Simulation summary

YGe3 in Cmcm, -1% uniaxial strain along [010] / GGA-PBEsol (remark: without LO-TO splitting) / highest Γ-point phonon frequency: 257 1/cm
NiPtAl2 in P4/mmm / MACE-MPA-0 (machine-learned potential) (remark: without LO-TO splitting) / highest Γ-point phonon frequency: 326 1/cm
orthorhombic barium molybdate(VI) in Cmcm / r²SCAN / E_f: -2.7 eV/atom [experiment: BaMoO4 (I41/a): formation enthalpy = -1507.5 kJ/mol (298 K)]
tetragonal RhPd3Zn4 in P4/mmm / HSEsol / average volume per atom: 13 Å³/atom